We ran LDA on wurtzite-structure Al0.75Sc0.25N containing 4.17 at.% calcium and 4.17 at.% zirconium relative to total cations (stress-free, one quasi-random Al32Sc12Zr2Ca2N48 cell) and found that its √(C33^D/ρ) is 8.59 km/s. We ran HSE06 on wurtzite Al0.67Sc0.33N with P on 4.17% of the anion sites (stress-free, one quasi-random Al32Sc16P2N46 cell) and found that its √(C33^D/ρ) is 9.02 km/s. When wurtzite GaN with Ca on 16.7% of the cation sites and Hf on 16.7% of the cation sites ((0001) film at +2% biaxial strain, one quasi-random Ga32Ca8Hf8N48 cell) is calculated with PBEsol (remark: not checked against measurements), the √(C33^D/ρ) is 5.76 km/s. We ran r2SCAN+rVV10 on wurtzite ZnO doped with 8.33% Ca on the cation sites ((0001) film at -3% biaxial strain, one quasi-random Zn44Ca4O48 cell) (remark: not checked against measurements) and found that its √(C33^D/ρ) is 6.90 km/s. We ran HSE06 on wurtzite Al0.75Sc0.25N with oxygen substituted on 12.5% of anion sites and a compensating cation-vacancy concentration of 4.17% of cation sites (stress-free, one quasi-random Al34Sc12N42O6 cell) and found that its √(C33^D/ρ) is 9.14 km/s. When wurtzite AlN doped with 33.3% Gd on the cation sites ((0001) film at +2% biaxial strain, one quasi-random Al32Gd16N48 cell) is calculated with LDA (remark: not checked against measurements), the √(C33^D/ρ) is 6.77 km/s. When wurtzite AlN with compensating vacancies on 2.08% of the cation sites and compensating vacancies on 2.08% of the N sites (stress-free, Al47N47 cell) is calculated with LDA, the √(C33^D/ρ) is 10.51 km/s. We ran r2SCAN+rVV10 on wurtzite-structure AlN containing 8.33 at.% boron and 8.33 at.% lanthanum relative to total cations (stress-free, one quasi-random Al40B4La4N48 cell) and found that its √(C33^D/ρ) is 9.68 km/s. We ran r²SCAN on wurtzite AlN doped with 50% Sc on the cation sites ((0001) film at -3% biaxial strain, one quasi-random Al24Sc24N48 cell) (remark: not checked against measurements) and found that its √(C33^D/ρ) is 8.35 km/s. We ran r²SCAN on wurtzite AlN doped with 8.33% Sc on the cation sites (stress-free, one quasi-random Al44Sc4N48 cell) and found that its √(C33^D/ρ) is 10.49 km/s. When GaN (wurtzite, P6_3mc) ((0001) film at +2% biaxial strain) is calculated with LDA (remark: not checked against measurements), the √(C33^D/ρ) is 7.87 km/s. When wurtzite AlN with Zn on 8.33% of the cation sites and Ti on 8.33% of the cation sites ((0001) film at 0% biaxial strain, one quasi-random Al40Zn4Ti4N48 cell) is calculated with r²SCAN (remark: not checked against measurements), the √(C33^D/ρ) is 10.02 km/s. We ran HSE06 on wurtzite GaN doped with 4.17% Gd on the cation sites (stress-free, one quasi-random Ga46Gd2N48 cell) (remark: not checked against measurements) and found that its √(C33^D/ρ) is 7.75 km/s. When wurtzite GaN doped with 33.3% Gd on the cation sites ((0001) film at +2% biaxial strain, one quasi-random Ga32Gd16N48 cell) is calculated with PBEsol (remark: not checked against measurements), the √(C33^D/ρ) is 5.69 km/s. When wurtzite-structure AlN containing 16.7 at.% gallium and 16.7 at.% lanthanum relative to total cations (stress-free, one quasi-random Al32Ga8La8N48 cell) is calculated with r²SCAN, the √(C33^D/ρ) is 8.29 km/s. We ran LDA on wurtzite-structure AlN containing 8.33 at.% calcium and 8.33 at.% titanium relative to total cations (stress-free, one quasi-random Al40Ca4Ti4N48 cell) and found that its √(C33^D/ρ) is 9.67 km/s. We ran LDA on wurtzite-structure AlN containing 4.17 at.% beryllium and 4.17 at.% germanium relative to total cations (stress-free, one quasi-random Al44Be2Ge2N48 cell) and found that its √(C33^D/ρ) is 10.78 km/s. We ran HSE06 on wurtzite-structure GaN containing 4.17 at.% magnesium and 4.17 at.% titanium relative to total cations (stress-free, one quasi-random Ga44Mg2Ti2N48 cell) (remark: not checked against measurements) and found that its √(C33^D/ρ) is 8.06 km/s. When wurtzite-structure AlN containing 25 at.% beryllium and 25 at.% silicon relative to total cations (stress-free, one quasi-random Al24Be12Si12N48 cell) is calculated with r²SCAN, the √(C33^D/ρ) is 11.45 km/s. We ran HSE06 on wurtzite-structure GaN containing 6.25 at.% magnesium and 2.08 at.% tungsten relative to total cations (stress-free, one quasi-random Ga44Mg3WN48 cell) (remark: not checked against measurements) and found that its √(C33^D/ρ) is 7.83 km/s. When wurtzite ZnO doped with 50% Be on the cation sites (stress-free, one quasi-random Zn24Be24O48 cell) is calculated with r²SCAN (remark: not checked against measurements), the √(C33^D/ρ) is 7.46 km/s. We ran PBEsol on wurtzite Al0.67Sc0.33N doped with 4.17% Lu on the cation sites (stress-free, one quasi-random Al30Sc16Lu2N48 cell) and found that its √(C33^D/ρ) is 7.86 km/s. We ran r²SCAN on wurtzite Al0.75Sc0.25N doped with 8.33% Ga on the cation sites ((0001) film at +3% biaxial strain, one quasi-random Al32Sc12Ga4N48 cell) (remark: not checked against measurements) and found that its √(C33^D/ρ) is 8.59 km/s. We ran r2SCAN+rVV10 on wurtzite Al0.75Sc0.25N with compensating vacancies on 4.17% of the cation sites and compensating vacancies on 4.17% of the N sites (stress-free, one quasi-random Al34Sc12N46 cell) and found that its √(C33^D/ρ) is 8.54 km/s.